First-principles data

VCsI3 in P63/mmc
functional: a test of r²SCAN+U+rVV10's magnetic order (no splitting calculated)
average altermagnetic spin splitting (HSE06): 0.000 eV

LiRuO3 in R3c
functional: a study of an altermagnet's splitting in HSE06 (with r²SCAN+rVV10's k-mesh correction)
average altermagnetic spin splitting (HSE06): 0.085 eV